DFT results

Q: What does PET-OMAD-S (machine-learned potential) give for Cd3Hg2ZnS6 in P3m1?
A: The cell volume per atom is 24.0 Å^3/atom.